Calculated properties

| compound | symmetry | functional | result |
|---|---|---|---|
| orthorhombic ordered Hf0.5Ti0.5 | Cmcm | DFT-r2SCAN | resistivity times mean free path along worst axis 16.5 ×10⁻¹⁶ Ω m²; spin polarisation of current -9 % |
| CaSc2Ni3 | P4/mmm | DFT-r2SCAN | resistivity times mean free path along worst axis 10.9 ×10⁻¹⁶ Ω m² |
| CoPd2Se6 | C2/m | r2SCAN+rVV10 | resistivity times mean free path along worst axis 76.5 ×10⁻¹⁶ Ω m² |
| tetragonal Sr2Zn3InAl4 | P-4m2 | DFT-r2SCAN | resistivity times mean free path along worst axis 21.3 ×10⁻¹⁶ Ω m² |
| orthorhombic AgAu14Ga | Amm2 | DFT-r2SCAN | resistivity times mean free path along worst axis 13.4 ×10⁻¹⁶ Ω m² |
| monoclinic La7Rh17P12 | C2/m | DFT-r2SCAN | resistivity times mean free path along worst axis 96.9 ×10⁻¹⁶ Ω m² |
| monoclinic Pd5Zn2 | C2/c | DFT-r2SCAN | resistivity times mean free path along worst axis 19.9 ×10⁻¹⁶ Ω m² |
| tetragonal Ti5AlSb2 | I4/mcm | DFT-r2SCAN | resistivity times mean free path along worst axis 37.0 ×10⁻¹⁶ Ω m² |
| monoclinic Zr2Cr4Ni3C3 | C2/c | DFT-r2SCAN | resistivity times mean free path along worst axis 58.2 ×10⁻¹⁶ Ω m² |
| tetragonal Ba2Au3In4Sn | P-4m2 | DFT-r2SCAN | resistivity times mean free path along worst axis 36.3 ×10⁻¹⁶ Ω m² |
| orthorhombic Sc6MnGa5 | Immm | DFT-r2SCAN | resistivity times mean free path along worst axis 22.1 ×10⁻¹⁶ Ω m²; spin polarisation of current 46 % |
| beta-molybdenum ditelluride | - | r2SCAN+rVV10 | resistivity times mean free path along worst axis 160 ×10⁻¹⁶ Ω m² |